According to r²SCAN+rVV10, tetragonal Mg₄Te₃Se (P4̄m2) has a magnetic moment per atom of 0.00 μ_B/atom.
At the DFT-HSE06 level, Ba15CdZr4Ti12O48 (Cm) shows a magnetic moment per atom of 0.00 μ_B/atom.